First-principles data

1. Al3 Sc1 (No. 221), Co diffusion via vacancies, occupying the Al lattice site, associated with a missing Al atom: RPBE on r²SCAN geometries (remark: not checked against measurements; activation energies built on it missed their lab check) migration barrier (in all three dimensions) 1.29 eV, top of the highest hop in which the guest moves (above the lowest guest-vacancy pair) 1.29 eV
2. surface vacancy on fcc Ir(311), ideal bulk-truncated surface: r²SCAN + transition-state theory with r²SCAN vibrations (remark: this method missed its lab check on pure metals' adatoms) log10 of the defect's own diffusion coefficient in cm²/s at 300 °C (across [0-11]) -17.5, log10 of the surface mass-transport diffusivity δD in cm³/s at 100 °C (across [0-11]) -42.5, log10 of the surface mass-transport diffusivity δD in cm³/s at 300 °C (across [0-11]) -30.6, log10 of the surface mass-transport diffusivity δD in cm³/s at 400 °C (across [0-11]) -27.3
3. the aqueous half-reaction [SnCl3(OH)3]²⁻ + 2 H⁺ + 2 e⁻ ⇌ [SnCl3(OH)]²⁻ + 2 H2O: r²SCAN-D4/SMD//B3LYP-D4 with 12 explicit outer waters (remark: the method's mean absolute error on like measurements is 0.30 V; a species often fell apart among outer waters) standard reduction potential vs SHE 0.11 V
4. clean (110)-oriented NiAl surface, surface Al atom (bonded to 6 Ni and 4 Al, and to Cl of the adsorbate; level with the adsorbate-free surface's top heavy atom; one of 2 alike) beside reacted SiMe2Cl2 (split into C2H6ClSi (on Al and Ni) and Cl (on Al and Ni)), adsorbate coverage of 1.08 per nm²: RPBE ΔSCF on r²SCAN+rVV10 geometries (remark: its lab check passed, but had no case like this; other products may be lower) core-level Al 2p3/2 binding-energy shift (relative to the substrate's own line) 0.46 eV
5. amorphous GaZnO_x (Ga/Zn = 1/1), Zn atom (bonded to 4 O; 3.86 Å from the defect) at an O vacancy (charge +2; the missing O was bonded to 2 Ga and 1 Zn; nearest metals Zn at 2.7 Å, Ga at 2.7 Å, Ga at 3.1 Å, Zn at 3.7 Å and Ga at 3.8 Å): LAK on r²SCAN geometries (remark: such values missed their lab check; a learned potential made the glass) quadrupole coupling C_Q of ⁶⁷Zn 19.3 MHz
6. amorphous Al2O3 with 7.2 OH per nm², reaction Ru(C6H6)(chd) → Ru(C6H6)* + chd (with further changes of bonds; Ru(C6H6)(chd) = (benzene)(1,3-cyclohexadiene)ruthenium), 1.11 nm² cell: ωB97M-V//r²SCAN+rVV10 (remark: not checked against measurements; one patch of a glass that a learned potential made; other bonds change too; the slab has a lower form) reaction energy (from the separated reactants to the adsorbed products) -0.59 eV, reaction energy (from the separated reactants to the separated products) -0.02 eV, desorption energy of the gaseous product 0.57 eV
7. As1 Ga1 (No. 216), Sb substituting for As at the (110) antiphase boundary, slid along the fault plane from the ideal geometry, net charge 0, vs. the equivalent bulk site: PBEsol on rescaled r²SCAN geometries (VASP) (remark: not checked against measurements; the reference site may not be converged) site energy (1.1 Å from the fault's middle, beside 1 As and 3 Ga) -0.174 eV, site energy (3.0 Å from the fault's middle, beside 4 Ga) 0.040 eV
8. SiH2Cl2(ads) → SiH2Cl(ads) + Cl(ads) on the Ru(0001) surface: harmonic transition-state theory on optB88-vdW//rev-vdW-DF2 (remark: the same calculation in rev-vdW-DF2 missed its lab check on barriers; it probably has a faster way to split; no saddle was found on the path; a reactant or product has no intact minimum) log10 of the backward rate constant in s⁻¹ (300 °C, per site at unit coverages) -10.8
9. amorphous indium gallium zinc oxide with an atomic ratio of In:Ga:Zn = 1:1:2, O atom (neighbours Zn at 1.88 Å (which has 3 O), Zn at 1.90 Å (4 O), In at 2.07 Å (5 O); H at 2.27 Å; 2.27 Å from the defect) at an O vacancy holding two H (charge +1; as two H on metals; the missing O was bonded to 1 In and 3 Zn; nearest metals Zn at 1.8 Å, Zn at 2.1 Å, In at 2.1 Å, Zn at 2.6 Å and Zn at 3.5 Å): HSE06 on r²SCAN geometries (remark: a learned potential made the glass; this form is never the stable one in HSE06) net s spin on the atom (in its PAW sphere) 0.002 electrons, net p spin on the atom (in its PAW sphere) 0.083 electrons
10. isolated neutral Sb–W diatomic system, lowest of the calculated electronic states: scalar-relativistic r²SCAN highest occupied orbital energy (1.5 Å apart) -4.50 eV, highest occupied orbital energy (1.6 Å apart) -4.50 eV, highest occupied orbital energy (1.8 Å apart) -4.93 eV, highest occupied orbital energy (2 Å apart) -4.98 eV, highest occupied orbital energy (2.2 Å apart) -5.02 eV, highest occupied orbital energy (2.4 Å apart) -5.09 eV
11. Cu (111), bare, tetrakis(ethylmethylamido)hafnium adsorbed on a full inhibitor layer of 3-hexyne (bound by hexyne → C6H9* + ½ H2; 2.7 per nm²), supercell area 1.48 nm², p_gas = 10 Pa: transition-state theory on rev-vdW-DF2//r²SCAN+rVV10 (remark: not checked against measurements; with estimated vibrations) log10 of the equilibrium fractional coverage by the intact molecule, ignoring reactions (250 °C) -11.0
12. amorphous Ga2O3, Ga atom (bonded to 4 O; 2.33 Å from the defect) at an O vacancy (charge +2; the missing O was bonded to 3 Ga; nearest metals Ga at 1.9 Å, Ga at 2.1 Å, Ga at 2.3 Å, Ga at 3.0 Å and Ga at 3.1 Å): r2SCAN (remark: not checked against measurements; a learned potential made the glass; includes a lasting rearrangement of the glass; without the cell's charged background, about 0.2 eV higher per unit of positive charge; with the core hole its sign may differ) initial-state Ga 1s binding-energy shift (relative to its element's mean in the defect-free film) 0.28 eV, initial-state Ga 1s binding-energy shift (relative to the same atom without the defect) 0.34 eV
13. Mo (No. 229), interstitial helium atom at the 71° 1/2⟨111⟩ dislocation (mixed character), 1/2⟨111⟩(110) slip system, dislocation line along ⟨111⟩, one defect every 8.1 Å along the dislocation: RPBE on PBEsol geometries (remark: the same calculation in r2SCAN missed its lab check in other metals) binding energy to the dislocation (positive if they attract) 2.21 eV
14. amorphous In-Ga-Zn oxide (In:Ga:Zn = 1:2:1), Zn atom (bonded to 4 O; 3.50 Å from the defect) at an O vacancy (charge +2; the missing O was bonded to 3 Ga; nearest metals Ga at 2.5 Å, Ga at 2.6 Å, Ga at 2.8 Å, Zn at 3.5 Å and Ga at 3.6 Å): LAK on r²SCAN geometries (remark: such values missed their lab check; a learned potential made the glass; includes a lasting rearrangement of the glass; the sign means little, as η is near 1) quadrupole coupling C_Q of ⁶⁷Zn -13.0 MHz
15. zincblende GaP, Ga-site C (C_Ga), off-centre C configuration, q = -1, n_def = 1 × 10^20 cm^-3, phonon–electron scattering omitted: PBEsol (partly with r²SCAN force constants) + T-matrix and Boltzmann transport (remark: the same calculation in r2SCAN missed its lab check on dopants that give free carriers; from a small supercell, whose images affect the defect strongly) mean phonon-defect scattering rate from the mass change alone (0.5 THz) 0.0074 ns⁻¹, mean phonon-defect scattering rate from the mass change alone (1 THz) 0.12 ns⁻¹, mean phonon-defect scattering rate from the mass change alone (1.5 THz) 0.67 ns⁻¹, mean phonon-defect scattering rate from the mass change alone (2 THz) 2.6 ns⁻¹, mean phonon-defect scattering rate from the mass change alone (3 THz) 25 ns⁻¹
16. OH-terminated α-cristobalite SiO2(101) bearing 4.9 single Si–OH groups per square nanometer, C atom (in a molecule with no bond to the surface; bonded to 2 H, O and C; one of 4 alike) of intact adsorbed Si(OEt)4, adsorbate coverage of 0.61 per nm²: HSE06 ΔSCF on r²SCAN+rVV10 geometries (remark: its lab check passed, but had no case like this) core-level C 1s binding energy (from the vacuum level of the adsorbate-free surface, calibrated to one measured line) 292.49 eV
17. underdense amorphous InGaZnO4 of density 4.75 g/cm³, O atom (neighbours Ga at 1.76 Å (which has 4 O), Zn at 1.96 Å (3 O), Zn at 1.97 Å (3 O); 2.61 Å from the defect) at an O vacancy holding two H (charge 0; as two H on metals; the missing O was bonded to 1 In and 3 Zn; nearest metals Zn at 1.9 Å, In at 2.0 Å, Zn at 2.1 Å, Zn at 2.9 Å and Zn at 3.1 Å): LAK on r²SCAN geometries (remark: such values missed their lab check; a learned potential made the glass) quadrupole coupling C_Q of ¹⁷O -3.23 MHz, field-gradient asymmetry η 0.53
18. O vacancy with added H near the interface of nitrided SiO2 on the polar faces of 4H-SiC, 0.9 Å into the amorphous SiO2 from interface 1, the Si face, (0001), of 4H-SiC against nitrided SiO2: HSE06 (remark: one site in one model) net spin moment (charge state +3) 0.00 μB, length of the H atom's shortest bond, to Si (charge state +3) 1.64 Å, intrinsic atomic orbital (IAO) charge of the H atom (charge state +3) -0.17 e
19. gaseous SiHCl2I⁺, doublet, cation of: dichloroiodosilane: ωB97X-D3(BJ) zero-point energy 0.359 eV, lowest harmonic wavenumber 57 cm-1, highest harmonic wavenumber 2369 cm-1
20. gas-phase reaction Rh(allyl)(chd) → Rh(allyl) + chd, chd: 1,3-cyclohexadiene: a collision-limit estimate on r²SCAN-D4//PBE0-D3(BJ) (remark: not checked against measurements) log10 of an upper bound on the high-pressure rate constant in s⁻¹ (200 °C) -9.0, log10 of an upper bound on the high-pressure rate constant in s⁻¹ (300 °C) -4.0, log10 of an upper bound on the high-pressure rate constant in s⁻¹ (400 °C) -0.5
21. β-Si3N4, Si-site As (As_Si), net spin moment: 1 μB for charge -4, 0 μB for charge -5: r2SCAN (remark: it has rearranged away from the named sites; one charge is never the lowest (negative U); an unsure charge correction; such values missed their lab check) relaxation energy (charge -4, from the geometry of charge -5) 0.86 eV, Huang Rhys factor (charge -4, from the geometry of charge -5) 22, effective phonon energy (charge -4, along the -4/-5 configuration coordinate) 32 meV, relaxation energy (charge -5, from the geometry of charge -4) 1.24 eV, Huang Rhys factor (charge -5, from the geometry of charge -4) 24, effective phonon energy (charge -5, along the -4/-5 configuration coordinate) 46 meV
22. gaseous Mo(NEtMe)5: ωB97M-V//PBE0-D3(BJ) ground-state spin multiplicity 2
23. the gas-phase reaction SeH(iPr) → Se + C3H8: ωB97M(2)//PBE0-D3(BJ) (remark: not checked against measurements) reaction enthalpy at 298 K 163.8 kJ/mol
24. additional copper atom in the amorphous Ga2O3 matrix, +2 charge state, Fermi level at the middle of the gap, averaged over supercells using the most stable site in each: r2SCAN (remark: not checked against measurements; a learned potential made the glass; the glass settled further in some cells) solution energy (against bulk Cu) -0.81 eV, solution energy (against a free Cu atom) -4.71 eV